Computed values

hexagonal Ti (P6₃/mmc), Zn on a lattice site (Zn_Ti) / r²SCAN / magnetic moment of Zn: 0 μB / shortest Zn-Ti distance: 2.84 Å